## gaseous LaH(tBu)2⁻, doublet, rearranged, anion of: bis(tert-butyl)hydridolanthanum
ωB97X-D3(BJ) results
minimum La-H distance: 2.233 Å
minimum La-C distance: 2.502 Å